One impact of a neutral 50 eV Ar atom on α-cristobalite SiO2(101) with 2.4 OSiMe3 and 2.4 OH per nm² (incident along the normal, on a line that passes 1.79 Å from H 0.4 Å above the top and 1.19 Å from H 0.1 Å below the top, slab at 0 K) was studied in r²SCAN molecular dynamics (remark: the slab is thin for this impact; one trajectory, not a mean), where its maximum depth d$_{max}$ of Ar below the topmost host atom (negative above it) equals 5.52 Å.